DFT results

HSE06 on r2SCAN geometries predicts that substitutional O on the C site at the Si core of the Lomer edge dislocation in cubic SiC in F-43m (Burgers vector 1/2⟨110⟩, line along ⟨110⟩, glide plane (001), core structure: 5/7 ring, one defect per 12.3 Å of line) (remark: the same calculation in r2SCAN missed its lab check in Si; the crystal between the cell's cores is strongly sheared) has a defect–dislocation interaction energy at defect charge q = +2, with attraction counted as positive of 1.52 eV, a defect–dislocation interaction energy at defect charge q = +1, with attraction counted as positive of 1.79 eV and a defect–dislocation interaction energy at defect charge q = 0, with attraction counted as positive of 2.08 eV.
dielectric-dependent r2SCAN hybrid on r2SCAN geometries predicts that interstitial silver atom at a 90° Shockley partial dislocation in cubic Si in Fd-3m (Burgers vector 1/6⟨112⟩, line along ⟨110⟩, glide plane (111), core structure: glide set, with the double-period reconstruction, one defect per 15.4 Å of line) (remark: the same calculation in r2SCAN missed its lab check) has a defect–dislocation interaction energy at defect charge q = +1, with attraction counted as positive of 1.01 eV.